Computed values

| Crystal | Space group | System | Functional | Remark | Result |
|---|---|---|---|---|---|
| In3MgLa4 | R-3m, rhombohedral | - | r²SCAN+SOC | - | density of states within about 0.4 eV of the Fermi energy 0.723 states/eV per atom |
| Al2Zn2Y | I4/mmm, tetragonal | neutral Al-site vacancy, 25-site supercell | hybrid DFT (HSE06) | - | density of states within about 0.4 eV of the Fermi energy 0.296 states/eV per atom |
| SrRh6GeAs3 | P-6m2 | neutral Sr interstitial, 33-atom cell | DFT-PBEsol | - | density of states within about 0.4 eV of the Fermi energy 0.446 states/eV per atom |
| Pd2Ta | Immm, orthorhombic | Sb-on-Ta substitution, substituted fraction x = 1/9 | DFT-PBEsol | - | density of states within about 0.4 eV of the Fermi energy 0.604 states/eV per atom |
| Al3Np | Pm-3m, cubic | Nb-on-Np substitution, substituted fraction x = 1/8 | DFT (r2SCAN) | not the ground state | density of states within about 0.4 eV of the Fermi energy 0.820 states/eV per atom; spin polarization around the Fermi energy 49.67 %; total magnetization of the cell 27.05 μB; largest atomic spin magnetic moment 3.465 μB |
| Al5RhZr | P4/mmm, tetragonal | neutral antisite Rh on the Zr sublattice, 28-site supercell | OFR2 | - | density of states within about 0.4 eV of the Fermi energy 0.306 states/eV per atom |
| Y3Ni8Ag | Cm | - | DFT-PBEsol | doubtful: it relaxed to a cell whose proportions differ from the given one's by over 8% | density of states within about 0.4 eV of the Fermi energy 0.843 states/eV per atom |
| ZrNb2N3 | R32 | C substituting for N, 16.7% C | DFT (r2SCAN) | - | density of states within about 0.4 eV of the Fermi energy 0.365 states/eV per atom |
| Pd4MgCa2Sb3 | P-4m2, tetragonal | - | SG4 | - | density of states within about 0.4 eV of the Fermi energy 0.478 states/eV per atom |
| GaAu2Mn | Fm-3m, cubic | Cd-on-Ga substitution, substituted fraction x = 1/8 | DFT (r2SCAN) | - | density of states within about 0.4 eV of the Fermi energy 0.345 states/eV per atom; spin polarization around the Fermi energy -22.69 %; total magnetization of the cell 34.32 μB; largest atomic spin magnetic moment 4.295 μB |
| Al4NiPt3 | P4/mmm, tetragonal | neutral Pt-site vacancy (8-fold site), 32-site supercell | r²SCAN-L | - | density of states within about 0.4 eV of the Fermi energy 0.378 states/eV per atom |
| NiVP | P-62m, hexagonal | Cu-on-Ni substitution, substituted fraction x = 1/9 | hybrid DFT (HSE06) | doubtful: the average over energy may be far from the value at the Fermi level itself, and can even change the other way | density of states within about 0.4 eV of the Fermi energy 0.373 states/eV per atom |
| InPt8Ca3 | Cm, monoclinic | Na-on-Ca substitution (next to 4 Ca and 12 Pt), substituted fraction x = 1/9 | DFT-PBEsol | - | density of states within about 0.4 eV of the Fermi energy 0.445 states/eV per atom |
| Mo3Nb2Ta | Cmmm, orthorhombic | Hf-on-Mo substitution (next to 4 Mo and 4 Nb), substituted fraction x = 1/12 | DFT (r2SCAN) | - | density of states within about 0.4 eV of the Fermi energy 0.831 states/eV per atom |
| PdRhIrFe | P4mm, tetragonal | - | SCAN | - | density of states within about 0.4 eV of the Fermi energy 0.944 states/eV per atom; largest atomic spin magnetic moment 3.213 μB |
| GeSi8C | R3m, rhombohedral | Pb-on-Si substitution (site 1 of 8), substituted fraction x = 1/32 | GFN1-xTB (tight binding) | - | density of states within about 0.4 eV of the Fermi energy 0.189 states/eV per atom |
| AlInBSb3 | Imm2, orthorhombic | neutral antisite Sb on the Al sublattice, 30-site supercell | OFR2 | - | density of states within about 0.4 eV of the Fermi energy 0.234 states/eV per atom |
| Cu4Pd | P4_2/m, tetragonal | - | DFT (r2SCAN) | - | density of states within about 0.4 eV of the Fermi energy 0.298 states/eV per atom |
| Ta15Ru | Pm-3m | - | r²SCAN+D3(BJ) | - | density of states within about 0.4 eV of the Fermi energy 1.117 states/eV per atom |
| 4Hb-TaS2 | - | Sn-on-Ta substitution (site 2 of 2), substituted fraction x = 1/12 | rVV10 | - | density of states within about 0.4 eV of the Fermi energy 0.534 states/eV per atom |
| TbNi2Si2 | I4/mmm | Ga substituting for Si, 1 in 10 | DFT-PBEsol | - | density of states within about 0.4 eV of the Fermi energy 1.778 states/eV per atom; spin polarization around the Fermi energy -64.30 %; total magnetization of the cell 30.5 μB; largest atomic spin magnetic moment 5.970 μB |
| Mg4In3 | P63/m | Cu substituting for Mg (next to 9 In and 3 Mg), 1 in 16 | r²SCAN+SOC | - | density of states within about 0.4 eV of the Fermi energy 0.367 states/eV per atom |
| Ti5Ge3O | P63/mcm | neutral Ge vacancy, 36-atom cell | DFT-PBEsol | doubtful: the average over energy may be far from the value at the Fermi level itself, and can even change the other way | density of states within about 0.4 eV of the Fermi energy 0.646 states/eV per atom |
| NiAl8 | I4/mmm | neutral Al vacancy (next to 11 Al and 1 Ni), 27-atom cell | v2-sregTM | - | density of states within about 0.4 eV of the Fermi energy 0.452 states/eV per atom |